DFT results

Compound; Space group; System; experiment; Theory; Remark; Result
Na2ReI6; -; 2D sheet; -; PBE; -; largest local magnetic moment (spin contribution) 2.302 μB
lanthanum dicarbide; -; (110)-oriented film, about 14 Å thick; -; r2SCAN; -; work function φ 2.24 eV
Ge2CrMoTe6; -; sheet; -; HSE06; -; largest local magnetic moment (spin contribution) 3.483 μB
In3PSb2(11-20) slab; P3m1, #156; 4.5 Å film; -; PBE; -; EA 3.44 eV
TaReS2Te2(110) slab; Imm2, #44; 15.3 Å film; -; PBEsol; -; surface energy 0.59 J/m²
sphalerite-type cadmium telluride(110) slab; -; 14.0 Å film; -; PBE; -; surface energy 0.20 J/m²
BaCaMoWO8; I-4, #82; -; -; LDA; -; computed E_gap 3.61 eV
Pb2Al3GaO8; P1, #1; -; -; LDA; doubtful; orientationally averaged effective hole mass (harmonic average) 1.387 m0
Hf4CP4(100) slab; I4/mmm, #139; 9.1 Å film; -; PBE; -; EA 4.45 eV
TiMoN2; Pmm2, #25; V_N[0] defect (next to 4 Mo and 2 Ti), 32-atom cell; -; r2SCAN; -; DOS within ~0.4 eV of EF 0.258 states/eV per atom
lautite (CuAsS); Pnma, #62; (010) facet, 5.7 Å film; -; r2SCAN; doubtful: it includes the strain energy of another functional's geometry; surface energy 0.47 J/m²
Ni8Ag2Cu2Sn3Sb; I4/mmm, #139; -; -; PBE; doubtful: it includes the strain energy of another functional's geometry; energy of mixing ΔE_mix (reference states: Ni4AgCuSn2 and Ni4AgCuSb2, both in space group P4/mmm) -8.476 meV atom⁻¹
zinc-blende tantalum carbide(110) slab; -; 17.0 Å film; TaC (Fm-3m): work function 3.8 eV; PBEsol; -; work function φ 4.15 eV
In4SbAs3; Cm; -; -; r2SCAN; -; average distance between Sb and its 4 nearest neighbours 2.797 angstrom
GaAlN2(11-20) slab; R3m, #160; 9.4 Å film; -; PBEsol; -; surface energy 2.18 J/m²
Cd4Se3S; P-43m, #215; -; -; PBE; doubtful: it includes the strain energy of another functional's geometry; energy of mixing ΔE_mix (reference states: CdSe and CdS, both in space group F-43m) 4.309 meV atom⁻¹
silica; -; (001)-oriented film, about 9 Å thick, with Te for the outermost O; -; SCAN; -; EA 4.05 eV
WMoS3Se; R3m, #160; V_Se[0] defect, 24-atom cell, from the pure elements; -; rev-vdW-DF2; -; formation enthalpy 2.62 eV
chromium silicon telluride; R-3, #148; Sb_Cr defect, 1 in 6; -; LDA; -; "net spin magnetic moment per cell 15 μB; largest local magnetic moment (spin contribution) 3.522 μB"
ferric vanadate-II; -; -; -; r2SCAN; not the ground state; net magnetization 0.83 μ_B/atom
Hf4TiSnS12; P-1, #2; -; -; r2SCAN+rVV10; -; orientationally averaged effective hole mass (harmonic average) 0.754 m0
Ge7Si; Amm2, #38; Sb_Si defect, 1 in 4; -; PET-MAD-S 1.6 (machine-learned potential); -; substitutional energy 0.65 eV
monoclinic hafnia(001) slab; -; 7.9 Å film; HfO2 (phase not stated): electron affinity 2.5 eV; HSE06@PBE; -; EA 2.34 eV
Pb3SnI8; P2/m; sheet, 1 layer; -; r2SCAN+D3(BJ); doubtful: it includes the strain energy of another functional's geometry; ΔEf -0.88 eV atom⁻¹